beta-cristobalite-like CO2 by DFT (PBEsol) → formation energy from the elements -1.0 eV atom⁻¹
Ho2MnO4 (#64) by PBE+U → formation energy from the elements -3.2 eV atom⁻¹
Pt2NI (#115) by DFT (PBEsol) → formation energy from the elements 0.6 eV atom⁻¹
Hf2SnSiO8 (#119) by r2SCAN+rVV10 (remark: doubtful: it includes the strain energy of another functional's geometry) → formation energy from the elements -3.1 eV atom⁻¹